Simulation summary

Crystal & Space group & System & Functional & Remark & Result \\
\hline
cubic FeHfSe (1 1 0) surface & F$\bar{4}$3m & 6.1 Å film & DFT (PBEsol) & doubtful & density of states at the Fermi level 0.370 states/eV per atom \\
tetragonal NbSiAs (1 0 0) surface & P4/nmm & 7.0 Å film & DFT (PBEsol) & - & work function 4.54 eV \\
trigonal ZrHf$_{2}$C$_{3}$ & P$\bar{3}$m1 & neutral C interstitial, 24-atom cell & DFT (PBEsol) & - & mean density of states in a window of roughly ±0.4 eV centred on E$_{F}$ 0.174 states/eV per atom \\
monoclinic ZrHfS$_{2}$Se$_{2}$ & Cm & two-dimensional crystal, 2 layers & PBE+D3(BJ) & doubtful & electron band mass 0.37 m_e \\
Mg2ZnO3 & Immm & (001) surface, 4.5 Å film & DFT (r2SCAN) & doubtful: it includes the strain energy of another functional's geometry & specific surface energy 2.48 J/m² \\
Zr$_{3}$Se$_{4}$S$_{2}$ & - & two-dimensional crystal & DFT (PBEsol) & - & ionization potential (IP) 5.78 eV \\
orthorhombic MoTiN (1 1 0) surface & Imma & 5.9 Å film & DFT (LDA) & doubtful: it includes the strain energy of another functional's geometry & specific surface energy 3.19 J/m² \\
monoclinic In$_{4}$Se$_{3}$S & Cm & two-dimensional crystal, 2 layers & HSE06@PBE & doubtful & ionization potential (IP) 6.04 eV \\